Computed values

1. (001) KZrF5 surface (space group Immm), 9.1 Å thick layer: r2SCAN conduction band minimum below the vacuum level 3.23 eV
2. MgAg4Al2 (space group R-3m), (0001) surface, 6.9 Å film: PBEsol (remark: doubtful) WF 3.80 eV
3. In6Ga4As5P3Sb2 (space group Cm): r2SCAN enthalpy of mixing ΔH_mix from the R3m end members In3Ga2P4Sb and In3Ga2As4Sb 5.921 meV/atom
4. Ta3TiRu2Rh2Co4Al4 (space group Fmm2): SCAN+rVV10 mean density of states in a window of roughly ±0.4 eV centred on EF 0.322 states/eV per atom, electron spin polarization in an energy window around EF 97.38 %, highest spin moment of any atom 1.365 μB
5. (001) ullmannite-type IrSbSe surface (space group P2_13), 9.3 Å thick layer: HSE06 avg. NN distance rNN 2.484 Å, slab thickness d between the centres of the outermost atoms 7.742 Å, minimum distance between any two atoms 2.368 Å
6. ScHfCoCu (space group F-43m): r2SCAN net spin moment 0.09 μB/atom
7. SnSi3C2Ge2 (space group Pm): GFN1-xTB (tight binding) mean density of states in a window of roughly ±0.4 eV centred on EF 0.088 states/eV per atom
8. BaPt2P2 (space group I4/mmm), neutral phosphorus interstitial, 25-atom supercell, referenced to the pure elements: r²SCAN+SOC formation energy E_f 1.71 eV